Crystal  Space group  System  Theory  Remark  Result  experiment
KLaTi2O6  Amm2  -  PBEsol  doubtful  lowest optical-branch frequency at the BZ center (negative for an imaginary mode) 22.10 1/cm  -
rhombohedral As1 C1 Nb1 Ti1  R3m, rhombohedral  -  PBEsol  -  lowest optical-branch frequency at the BZ center (negative for an imaginary mode) 170.9 1/cm  -
tetragonal silicon(IV) sulfide  I4̄2d, tetragonal  biaxially strained by +1.6% in the (001) plane  revPBE+D3(BJ)  doubtful: it relaxed to a cell whose proportions differ from the given one's by over 8%  lowest optical-branch frequency at the BZ center (negative for an imaginary mode) 141.0 1/cm  -
orthorhombic B2 Co1 Pt1  Pmn2₁, orthorhombic  -  SevenNet-l3i5 (machine-learned potential)  -  lowest optical-branch frequency at the BZ center (negative for an imaginary mode) 71.08 1/cm  -
L10 FeNi  P4/mmm  -2% uniaxial strain along [110]  PET-OMat-S (machine-learned potential)  -  lowest optical-branch frequency at the BZ center (negative for an imaginary mode) 196.2 1/cm  -
Fe5Ni  P-3m1  -  EAM (force field)  -  lowest optical-branch frequency at the BZ center (negative for an imaginary mode) 50.69 1/cm  -
monoclinic Ir1 Ni2 Pd1 Si4  Pm, monoclinic  -  PET-OMat-S (machine-learned potential)  -  lowest optical-branch frequency at the BZ center (negative for an imaginary mode) 97.51 1/cm  -
rhombohedral ordered CdSe₀.₅Te₀.₅  R3m, rhombohedral  -  PET-MAD-S 1.6+D3(BJ) (machine-learned potential)  -  lowest optical-branch frequency at the BZ center (negative for an imaginary mode) 32.07 1/cm  -
tetragonal ordered Si₀.₂₅Ge₀.₇₅  P4̄m2, tetragonal  biaxially strained by +3.6% in the (001) plane  LDA  -  lowest optical-branch frequency at the BZ center (negative for an imaginary mode) 91.31 1/cm  -
wurtzite boron monoarsenide  -  biaxially strained by -1% in the (0001) plane  PBE  -  lowest optical-branch frequency at the BZ center (negative for an imaginary mode) 133.2 1/cm; relative permittivity ε_r (electronic contribution, averaged over directions) 9.635; direction-averaged n(0) 3.104; optical birefringence (extraordinary minus ordinary) 0.133  unstrained BAs (zincblende, F-43m): refractive index = 3.29 (298 K)
rhombohedral Ba2 Cl1 F3  R3m, rhombohedral  -  PBEsol  -  lowest optical-branch frequency at the BZ center (negative for an imaginary mode) 49.23 1/cm; relative permittivity ε_r (electronic contribution, averaged over directions) 2.517; direction-averaged n(0) 1.587; optical birefringence (extraordinary minus ordinary) -0.006  -
Th2Sn  I4/mcm  on the lattice of Th2Ge  PET-MAD-S 1.6 (machine-learned potential)  -  lowest optical-branch frequency at the BZ center (negative for an imaginary mode) 49.55 1/cm  -
rhombohedral Br1 Ga2 P1  R3m, rhombohedral  -  LDA  -  lowest optical-branch frequency at the BZ center (negative for an imaginary mode) 41.38 1/cm  -
monoclinic Ga1 S2 Sc1 Se1  P2/m, monoclinic  -  PET-OMat-S (machine-learned potential)  -  lowest optical-branch frequency at the BZ center (negative for an imaginary mode) 64.17 1/cm  -
orthorhombic BaBr2  Pnma  -  PBEsol  -  lowest optical-branch frequency at the BZ center (negative for an imaginary mode) 28.22 1/cm; relative permittivity ε_r (electronic contribution, averaged over directions) 3.856; direction-averaged n(0) 1.964  refractive index = 1.75 (at 589 nm, 298 K)
trigonal Co1 O1 Se1 Zn1  P3m1, trigonal  -  CHGNet 0.3.0 (machine-learned potential)  -  lowest optical-branch frequency at the BZ center (negative for an imaginary mode) 62.29 1/cm  -
MgCuP  Pnma  +2% biaxial strain in the (100) plane  SevenNet-l3i5 (machine-learned potential)  -  lowest optical-branch frequency at the BZ center (negative for an imaginary mode) 62.11 1/cm  -
hexagonal niobium monoarsenide  P6̄m2, hexagonal  -  optB88-vdW  -  lowest optical-branch frequency at the BZ center (negative for an imaginary mode) 240.0 1/cm  -
monoclinic B8 Mn1 V1  P2/m, monoclinic  -  PET-OMat-S (machine-learned potential)  -  lowest optical-branch frequency at the BZ center (negative for an imaginary mode) 218.6 1/cm  -
orthorhombic Ag2 I3 K1  Cmcm, orthorhombic  -  SevenNet-0 (machine-learned potential)  -  lowest optical-branch frequency at the BZ center (negative for an imaginary mode) 20.32 1/cm  -
orthorhombic As1 In3 Sb2  Imm2, orthorhombic  pressure: 4 GPa  PBEsol  -  lowest optical-branch frequency at the BZ center (negative for an imaginary mode) 34.27 1/cm  -
trigonal Ga1 N4 Y3  P3m1, trigonal  pressure: 16 GPa  PBE  doubtful  lowest optical-branch frequency at the BZ center (negative for an imaginary mode) 53.38 1/cm; relative permittivity ε_r (electronic contribution, averaged over directions) 7.483; direction-averaged n(0) 2.736  -
orthorhombic Fe7 Mn1  Cmmm, orthorhombic  -  PET-OMat-S (machine-learned potential)  -  lowest optical-branch frequency at the BZ center (negative for an imaginary mode) 53.49 1/cm  -
orthorhombic O8 V3 W1  Cmmm, orthorhombic  -  CHGNet 0.3.0 (machine-learned potential)  -  lowest optical-branch frequency at the BZ center (negative for an imaginary mode) -243.7 1/cm  -